Computed values

* LaO3 in No. 63: HISS (remark: doubtful) theoretical smallest direct gap 0.647 eV
* Cs2Hg2Br2ICl3 in Pm: HSE06 (remark: doubtful: it relaxed to a cell whose proportions differ from the given one's by over 8%) theoretical band gap 3.45 eV
* Ca3LaSn12 in No. 123, neutral Sn-on-Ca antisite defect (Sn_Ca) (site 2 of 2), 32-atom host supercell: r2SCAN density of states within about 0.4 eV of the Fermi level 0.434 states/eV per atom
* alpha-P3N5 in C2/c, Sn substituting for P (site 1 of 2), 1 in 12: PBEsol (remark: doubtful: the moment doesn't fit the electron count, so bands are partly filled on this k-mesh) net spin moment of the cell 0.728 μB, largest spin moment on one atom 0.094 μB
* PdCr2Te4 in No. 141: HSE06 density of states within about 0.4 eV of the Fermi level 0.414 states/eV per atom, spin polarisation near the Fermi level -18.78 %, largest spin moment on one atom 3.304 μB
* La2Y2Ge2O(1 0 0) in No. 139, 11.3 Å thick film: HSE06 work function 2.99 eV
* Pb4AsI5 in C2/m, (100) surface, 9.6 Å film: r2SCAN ionization energy 5.09 eV
* IrZnIn2(0001) in No. 194, 8.6 Å thick film: BEEF-vdW work function 4.00 eV
* CaHfO3 in R-3, (0001) surface, 10.1 Å film: HSE06 theoretical smallest direct gap 4.621 eV
* TaW3S7Te in No. 156, neutral S-site vacancy (V_S) (site 7 of 7), 36-atom host supercell: r2SCAN+D3(BJ) mean outward shift of the defect site's first shell of neighbours 0.194 Å, largest shift of a host atom 0.462 Å
* PbGe2Si5 in No. 42: HSE06 theoretical band gap 0.78 eV
* ScFeSi in No. 129, Cu at the Fe position (Cu_Fe), 1-in-8 replacement: PBEsol density of states within about 0.4 eV of the Fermi level 0.865 states/eV per atom